Simulation summary

Sn2Te3 (R-3); HSE06 hybrid DFT; calculated energy band gap: 0.39 eV